{"formula": "underdense amorphous InGaZnO4 of density 5.53 g/cm³", "case": "O atom (neighbours Ga at 1.82 Å (which has 4 O), In at 2.13 Å (3 O), In at 2.20 Å (6 O); 2.95 Å from the defect) at an O vacancy holding one H (charge -1; as H on metal; the missing O was bonded to 2 In and 1 Zn; nearest metals Zn at 1.7 Å, In at 1.7 Å, In at 2.3 Å, Zn at 3.2 Å and In at 3.3 Å)", "xc": "HSE06 ΔSCF on r2SCAN geometries", "remark": "not checked against measurements; a learned potential made the glass; metals trap two of the electrons, and in HSE06 such forms are almost never as stable as charge +1; without the cell's charged background, about 0.2 eV higher per unit of positive charge", "ΔE_B(O 1s) with respect to the pristine-film O average [eV]": -0.36}
{"formula": "a-SiO2 slab with 4.1 surface OH per nm²", "case": "reaction [C4H10O3P]* + Ru(dmbd)(CO)3 → [C4H10O3P]Ru(dmbd)(CO)2* + CO (Ru(dmbd)(CO)3 = tricarbonyl(2,3-dimethylbutadiene)ruthenium) at a full inhibitor layer of butylphosphonic acid (bound by BuPO3H2 + OH* → PC4H10O3* + H2O; 3.4 per nm²), less one molecule per cell,, simulation cell cross-section 1.45 nm²", "xc": "rev-vdW-DF2//r2SCAN+rVV10", "remark": "not checked against measurements; a higher saddle may lie on the way; an unconfirmed saddle; one patch of a glass that a learned potential made; the reference layer relaxed to a lower form; the slab has a lower form", "apparent activation energy relative to the separated reactants [eV]": 1.02, "transition-state energy relative to the adsorbed state [eV]": 1.74}